Simulation summary

compound; space group; method; remark; ΔEf [eV per atom]
TiV2Sb; Ama2; DFT-PBEsol; -; -0.29
Ga₂C (gallium carbide); P6₃/mmc; mBEEF; doubtful: it includes the strain energy of another functional's geometry; 0.48
InGaPAs; Pm; DFT (r2SCAN); -; -0.41
La₂Au₂Zn₄InGa; C222; DFT-PBEsol; -; -0.48
KAgO; P4/nmm; RPA@r2SCAN; -; -0.61
NaSr₂InI₂Br₄; P1; DFT (r2SCAN); -; -1.92
Y₃BiSe₄F₄; P3m1; r2SCAN+D3(BJ); -; -2.78
Li₂AgAsS₄; I4̄2m; DFT-PBEsol; -; -0.59
K₂Cu₂SeTe; P6̄m2; DFT-PBEsol; -; -0.59
In₃Al₂AsSb₄; R3m; hybrid DFT (HSE06); -; -0.27
Sc₂Se₂Te; Immm; DFT (r2SCAN); -; -1.78
TlAlPAs; R3m; SCAN+rVV10; -; -0.21
CsCdBiBr₆ (cesium cadmium bismuth bromide); P312; r2SCAN+D3(BJ); -; -1.37
Ti5Zn; P4/mmm; PET-OMAD-S (machine-learned potential); doubtful: it relaxed to a cell whose proportions differ from the given one's by over 8%; -0.06
Ti-Ga compound Ti₃Ga; Pmmn; DFT (r2SCAN); -; -0.35
Ba₂AuO₂Br; R3̄m; DFT (r2SCAN); -; -2.27
Nb-Cu-Sn compound Nb₂CuSn; P4/mmm; hybrid DFT (HSE06); -; -0.13
Ca₂AlTaO₆ (calcium aluminum tantalum oxide); Fm3̄m; DFT-PBEsol; -; -3.11
Ba₃SnN (barium tin nitride); Pm3̄m; DFT-PBEsol; -; -0.60
CaTlSeBr; R3m; RPA@r2SCAN; -; -1.65
normal spinel Mg₂SnO₄; Fd3̄m; PBEsol+D3(BJ); -; -2.39
TiSi2O6; P-31m; SevenNet-0 (machine-learned potential); -; -2.76
Mg₄HgSTe₄; R3m; hybrid DFT (HSE06); -; -0.95
Mg2CdHgZnTe5; Cm; SevenNet-l3i5 (machine-learned potential); -; -0.57
TiZrSi₂ (titanium zirconium silicide); C2/m; hybrid DFT (HSE06); doubtful: it includes the strain energy of another functional's geometry; -0.53
KInSe (potassium indium selenide); Cmcm; DFT (r2SCAN); -; -0.99
MgIn2SnN4; I-42m; DFT (r2SCAN); -; -0.28
SrCa3Cl4Br4; Cm; optB88-vdW; -; -2.58
Mg₂ScZrAu₂In₂; P4̄m2; rSCAN; doubtful: it includes the strain energy of another functional's geometry; -0.49
Pb₃Zn₃Se₅Te; P3m1; r2SCAN+rVV10; -; -0.52
TaV₂Ru₃Co₃Pt₃; P1̄; PET-OMat-S (machine-learned potential); -; -0.33
BeZnGe2N4; I-4; PET-OMat-S (machine-learned potential); -; -0.43